Simulation summary

tetragonal (P42/nmc) ZrO2 with Ge on 6.25% of the cation sites (clamped to the polar phase's (001) plane at +2% biaxial strain, in its own lowest orientation, one quasi-random Zr30Ge2O64 cell) was studied in r²SCAN+rVV10 (remark: the tetragonal cell is distorted, and is tetragonal only on average), where its average QTAIM atomic charge of Ge equals 2.50 e, its average QTAIM atomic charge of Zr equals 2.69 e and its average QTAIM atomic charge of O equals -1.34 e.